DFT results

- ordered AlGe0.75Si0.25Se (Pm), reaction: release_Se: the RPA on a reaction (on r2SCAN's orbitals) energy to give off solid Se by the RPA 1.95 eV per Se atom